At the transition-state theory on r²SCAN+rVV10 level, a single Ni adatom on the W(100) surface (remark: this method missed its lab check on barriers; the slab's magnetism may be an artefact; the prefactor is assumed, and may be tenfold off) shows an exchange rate per path with a surface atom at 25 °C of 1.1e-14 s⁻¹, an exchange rate per path with a surface atom at 100 °C of 2.5e-09 s⁻¹, an exchange rate per path with a surface atom at 250 °C of 0.0030 s⁻¹ and an exchange rate per path with a surface atom at 400 °C of 7.1 s⁻¹.